| Compound | Symmetry | Case | Theory | Remark | Result |
|---|---|---|---|---|---|
| CuAu-I ordered InGaAs2 | P-4m2 | vacancy of As next to a vacancy of Ga, In and Ga in alternate (001) planes (the real alloy is mostly random), charge -2 | r2SCAN | the vacancy's electrons may be shared out unevenly | Bader charge of In (mean over 2 atoms 4.2 Å from the defect's centre) 0.67 e; Bader charge of As (mean over 2 atoms 4.3 Å from the defect's centre) -0.69 e; Bader charge of In (mean over 2 atoms 4.3 Å from the defect's centre) 0.67 e; Bader charge of In (mean over 2 atoms 5.1 Å from the defect's centre) 0.68 e; Bader charge of Ga (one atom 5.2 Å from the defect's centre) 0.65 e |
| gaseous CCl2Br | - | name: bromodichloromethyl radical | ωB97M-V//ωB97X-D3(BJ) | - | adiabatic ionization energy 7.91 eV |
| gas-phase dissociation GeMe2I2⁺ (rearranged) → GeMe2I + I⁺ | - | - | ωB97M-V//ωB97X-D3(BJ) | not checked against measurements | dissociation energy at 0 K 4.43 eV |
| CH4 adsorbed on fluorinated bixbyite In2O3(111), with 3.4 bridging F per nm² | - | coverage 0.56 per nm², intact | r2SCAN+rVV10 | - | shortest nonbonded distance from adsorbate C to surface In 3.43 Å; largest change in C-H bond length on adsorption 0.005 Å |
| SbO₂ + F⁺ + 2e⁻ channel in the electron ionization of gas-phase SbO₂F | - | - | B2GP-PLYP-D3(BJ)//ωB97X-D3(BJ) | not checked against measurements | thermochemical threshold energy at 0 K 21.12 eV |
| w-ZnO:Sr with Sr at 4.17% of cation sites | - | zero stress, single Zn₄₆Sr₂O₄₈ SQS, lowest-energy unconstrained switching path found, 48 f.u. reversed | HSE06 on r2SCAN+rVV10 geometries | not checked against measurements | switching barrier 48.3 meV per formula unit |
| amorphous ternary oxide containing indium and zinc in a mole ratio of 1 to 1 | - | O atom (bonded to 1 In and 3 Zn at 1.90 to 2.09 Å), sample 2, generated by quenching, no defect introduced | LAK on r2SCAN geometries | such values missed their lab check; a learned potential made the glass | quadrupole coupling C_Q of ¹⁷O -1.98 MHz |
| F/GaN(10-10) (atomic adsorption, surface precovered with one OH per top Ga and one H per top N) | - | adsorbate surface density 1.01 × 10¹⁸ m⁻² | r2SCAN+rVV10 | a bond of the surface opens | deformation energy of the surface 3.11 eV; interaction energy of the deformed adsorbate and surface -5.10 eV; nonlocal dispersion term of the adsorption energy -0.09 eV; zero-point energy change on adsorption 0.06 eV; highest harmonic wavenumber of the adsorbate 540 cm-1 |